Q: What does r2SCAN+rVV10 give for the reaction SiH3CH3(g) → SiH2CH3* + H* (dissociative adsorption) at the two atoms of one dimer (bare Si and bare Si) on clean Si(001)-(2×1) with one Sb substituted at the closest like top-layer site that is not bonded to the reaction site (2.36 nm² surface cell)?
A: The TS distance between the two Si atoms that become bonded is 2.83 angstrom, the d(H–Si) at the TS (bond formed) is 1.59 angstrom, the TS bond length of the Si–H bond that is cleaved is 1.74 angstrom and the lower bound on ν_imag at the transition state is 137 cm-1.